Computed values

| compound | space group | method | result |
|---|---|---|---|
| Ni₂CoZr₃Si₃ | P-62m | PBEsol | elastic stiffness c33 253.9 GPa; elastic stiffness c44 117.7 GPa; Poisson's ratio (Hill) 0.291; polycrystalline longitudinal elastic wave velocity v_l 6.578 km s⁻¹; transverse wave speed c_T in a polycrystalline solid 3.571 km s⁻¹; θ_D from elastic constants 487.2 K |
| Nb₃TaC₂P₂ | P3m1 | PBEsol | elastic stiffness c33 422.2 GPa; elastic stiffness c44 210.5 GPa; Poisson's ratio (Hill) 0.241; polycrystalline longitudinal elastic wave velocity v_l 7.271 km s⁻¹; transverse wave speed c_T in a polycrystalline solid 4.245 km s⁻¹; θ_D from elastic constants 591.6 K |
| Cd4SnS5 | I4/mmm | PBEsol | elastic stiffness c33 141.2 GPa; elastic stiffness c44 29.59 GPa; Poisson's ratio (Hill) 0.311; polycrystalline longitudinal elastic wave velocity v_l 4.518 km s⁻¹; transverse wave speed c_T in a polycrystalline solid 2.366 km s⁻¹; θ_D from elastic constants 288.4 K |
| RhRuCaP₂ | I-4m2 | PBEsol | elastic stiffness c33 175.3 GPa; elastic stiffness c44 79.46 GPa; intraband plasma frequency ω_p (isotropic average) 3.851 eV; intraband plasma frequency ω_p (E ∥ ab) 3.542 eV; unscreened plasma frequency along c 4.404 eV; orientation-averaged ρλ product 17.00 10⁻¹⁶ Ω m² |